{"formula": "the aqueous cleavage of the Si-N bond of Si(NH2)(OH)2-NHSiH3 (a cluster model of silicon nitride) by F⁻", "case": "3 further explicit waters, etchant at 1 mol/L, associative path", "xc": "PBE0-D3(BJ)/SMD//B3LYP-D4", "remark": "this method missed its lab check; in ωB97M-V/SMD it lies below a neighboring minimum, so is no barrier from that side", "G(TS4) − G(separated reactants) for Si-N cleavage at 25 °C [kJ mol⁻¹]": 49.5}
{"formula": "cleavage of the Si–O bond by aqueous F⁻ in the SiF3-OSiH3 cluster model of SiO2", "case": "extra explicit waters: 3, etchant: 1 M, mechanism: associative", "xc": "LC-ωPBE-D3(BJ)/SMD//B3LYP-D4", "remark": "this method missed its lab check", "G(TS4) − G(separated reactants) for Si-O cleavage at 25 °C [kJ mol⁻¹]": 5.4, "ΔG(separated reactants → product complex) at 25 °C [kJ mol⁻¹]": -17.5}